Task: estimate the DFT (r2SCAN) result for MgCd2ZnSb4 (Pc, #7) (temperature: 300).
Answer: lattice thermal conductivity along c at 300 K by the Boltzmann equation in r2SCAN 1.36 W/(m K)

Task: estimate the DFT (r2SCAN) result for Hf4O5N2 (I4cm) (temperature: 300).
Answer: lattice thermal conductivity along c at 300 K by the Boltzmann equation in r2SCAN 6.97 W/(m K)

Q: What does DFT (r2SCAN) give for Cs2AgIn2GaTe6 (C2/c, #15) (temperature: 300)?
A: The lattice thermal conductivity along c at 300 K by the Boltzmann equation in r2SCAN is 0.22 W/(m K).

Q: What does DFT (r2SCAN) give for Cs2InAlSe4 (C2/c) (temperature: 300)?
A: The lattice thermal conductivity along c at 300 K by the Boltzmann equation in r2SCAN is 0.32 W/(m K).

When YAlO3 (Pnma) is measured, the thermal conductivity is 11 W/(m K) (orthorhombic, single crystal, 300 K, undoped).
Task: estimate the DFT (r2SCAN) result for YAlO3 (Pnma) (temperature: 300, grain: 20).
Answer: lattice thermal conductivity along c at 300 K by the Boltzmann equation in r2SCAN 11.76 W/(m K)

Task: estimate the r2SCAN+rVV10 result for Ge3SiTe6 (R3) (temperature: 300).
Answer: lattice thermal conductivity along c at 300 K by the Boltzmann equation in r2SCAN 0.35 W/(m K)

Q: What does DFT (r2SCAN) give for La4BiHO3Te (Pmm2, #25) (temperature: 300)?
A: The lattice thermal conductivity along c at 300 K by the Boltzmann equation in r2SCAN is 1.23 W/(m K).

Task: estimate the DFT (r2SCAN) result for spinel MgCo2O4 (temperature: 300).
Answer: lattice thermal conductivity along c at 300 K by the Boltzmann equation in r2SCAN 64.16 W/(m K)

Q: What does DFT (r2SCAN) give for ZrCuSiAs-type LaZnAsO (P4/nmm) (temperature: 300)?
A: The lattice thermal conductivity along c at 300 K by the Boltzmann equation in r2SCAN is 3.06 W/(m K).

Task: estimate the DFT (r2SCAN) result for chalcopyrite BeSiN2 (I-42d) (temperature: 300).
Answer: lattice thermal conductivity along c at 300 K by the Boltzmann equation in r2SCAN 204.44 W/(m K)

Q: What does DFT (r2SCAN) give for GePoO4 (I41/a) (temperature: 300)?
A: The lattice thermal conductivity along c at 300 K by the Boltzmann equation in r2SCAN is 2.92 W/(m K).

Q: What does r2SCAN+rVV10 give for CuBe2GaTe4 (I-4, #82) (temperature: 300)?
A: The lattice thermal conductivity along c at 300 K by the Boltzmann equation in r2SCAN is 17.83 W/(m K).

Q: What does DFT (r2SCAN) give for AuInSnTe4 (I-4, #82) (temperature: 300)?
A: The lattice thermal conductivity along c at 300 K by the Boltzmann equation in r2SCAN is 0.70 W/(m K).

Task: estimate the r2SCAN+rVV10 result for MgAl2Te4 (I4/m) (temperature: 300).
Answer: lattice thermal conductivity along c at 300 K by the Boltzmann equation in r2SCAN 5.32 W/(m K)

Q: What does r2SCAN+rVV10 give for Ge4Te3S (R-3m, #166) (temperature: 300)?
A: The lattice thermal conductivity along c at 300 K by the Boltzmann equation in r2SCAN is 0.86 W/(m K).

Q: What does DFT (r2SCAN) give for Ra6TmAc(BO3)6 (R-3, #148) (temperature: 300)?
A: The lattice thermal conductivity along c at 300 K by the Boltzmann equation in r2SCAN is 0.78 W/(m K).